We ran RPBE on rescaled r2SCAN geometries on cleavage through a sheet of Ta on Al sites in the (111) plane of Al [Fm-3m] (3.63 Ta per nm² or 1 per 4 primitive cells of the plane, neutral cell, cut between atomic planes 2.30 Å apart) (remark: not checked against measurements) and found that its change in unrelaxed cleavage energy per Ta atom with respect to the pristine crystal is 0.66 eV, its σ_max of the rigid traction–separation curve (estimated at the r²SCAN peak position) is 13.4 GPa and its relative change in maximum cleavage stress with respect to the pristine crystal, estimated at the separation where the r²SCAN traction peaks is 23.7 %.
We ran r²SCAN on cleavage along a (111) plane doped with Ta at Cu sites in Cu (copper) [Fm-3m] (4.52 Ta per nm² or 1 per 4 primitive cells of the plane, neutral cell, cut between atomic planes 2.06 Å apart) (remark: not checked against measurements) and found that its change in unrelaxed cleavage energy per Ta atom with respect to the pristine crystal is 0.12 eV, its maximum traction under rigid separation is 23.0 GPa and its relative change in maximum cleavage stress compared with the pristine crystal is 3.5 %.